Simulation summary

DFT (PBEsol) predicts that Ti2Te3 [P-31c] has a density of states N(E) averaged over approximately EF ± 0.4 eV of 0.706 states/eV per atom.
optB88-vdW predicts that As1 Cs1 Fe2 Si1 [I4mm] (spins alternating (001) planes) has a density of states N(E) averaged over approximately EF ± 0.4 eV of 0.801 states/eV per atom and a maximum site-projected spin moment of 1.330 μ_B.